Simulation summary

Compound; Symmetry; Functional; Enthalpy of formation [eV atom⁻¹]
triclinic Cr2 Ir1 Ni9; P-1; r2SCAN; 0.02
tetragonal Mo1 Ni1 V2; P4/mmm; r2SCAN; -0.09
rhombohedral Ag1 Ce3 Li4 Se8; R-3m; r2SCAN; -1.57
monoclinic Al1 Ga1 Sc1 Zr1; P2/m; r2SCAN; -0.52
triclinic Ag4 F7 Tl1; P-1; r2SCAN; -1.41
Na5LiCo2(CO3)2(PO4)2; P1; r²SCAN+U; -2.13
hexagonal Au1 Ca3 Ga3 Ge2; P-62m; r2SCAN; -0.66
trigonal Au1 Ir1 Sn2; P-3m1; r2SCAN; -0.22
Al2TiI6Br2; C2/m; r²SCAN+U+rVV10; -0.94
monoclinic Fr1 In5 S8; C2/m; r2SCAN; -0.89
LaZrPd2Sb2; P-3m1; r2SCAN; -1.02
trigonal Cs3 F9 Na2 Zn1; P-3m1; r2SCAN; -2.53
triclinic C8H14Cl2N10; P-1; r²SCAN+rVV10; -0.12
rhombohedral Cu2 Y3 Zn7; R-3m; r2SCAN; -0.34
orthorhombic Hf1 In1 Mg1 Zn1; Pmmm; r2SCAN; -0.20
monoclinic Ge1 P1 Ru2; P21/c; r2SCAN; -0.48